Calculated properties

Formula, Symmetry, Case, Method, Change in volume [%]
wurtzite ZnO, P63mc, at 2 GPa, DFT (PBEsol), -1.292
hexagonal CdTe, -, at 6 gigapascals, r2SCAN meta-GGA, -10.77
Al2AsSb, P-4m2, at 4 GPa, DFT (PBEsol), -5.573
LaCu₂, "P6/mmm, #191", at 2.5 gigapascals, DFT (PBEsol), -3.180
hcp Y, -, at 2 gigapascals, DFT (PBEsol), -4.450
Mg3Sb2, P-3m1, at 1 GPa, DFT (PBEsol), -2.095
LiPN₂, "I4̄2d, #122", at 5 gigapascals, DFT (PBEsol), -3.295
Lu, "P6₃/mmc, #194", at 1 gigapascals, DFT (PBEsol), -1.887